Simulation summary

Compound & Symmetry & System & Functional & min. optical phonon freq. at Γ (imag. as negative) [1/cm] \\
\hline
2H-WS2 & P63/mmc & - & vdW-DF-C09 & 30.96 \\
Cd4Zn3Se7 & Imm2 & - & PET-OMAD-S+D3(BJ) (machine-learned potential) & 27.68 \\
BaReO3 & P63/mmc & - & PET-OMat-S (machine-learned potential) & -172.2 \\
HfNiGe & F-43m & -1% biaxial strain in the (001) plane & DFT (PBE) & 186.2 \\
ordered HgS0.5Se0.5 & P3m1 & -1.2% biaxial strain in the (0001) plane & DFT (PBEsol) & 20.84 \\
InAl2Sb3 & P3m1 & +1% uniaxial strain along [1-100] & DFT (PBE) & 36.74 \\
Pb2HfTiO6 & Pmm2 & +0.5% biaxial strain in the (001) plane & DFT (PBEsol) & -59.19 \\
Tl2CdSe2O6 & R-3m & - & MACE-MPA-0 (machine-learned potential) & -49.44 \\
tetragonal lanthanum dicarbide & - & at 6 GPa & DFT (PBE) & 302.8 \\
Ba2LaNbO6 & C2/m & -3.6% biaxial strain in the (001) plane & r2SCAN meta-GGA & 100.5 \\
LaHg2 & P6/mmm & -1% biaxial strain in the (0001) plane & r2SCAN meta-GGA & 44.70 \\
In4Se3S & P3m1 & - & PBE+D3(BJ) & 20.64 \\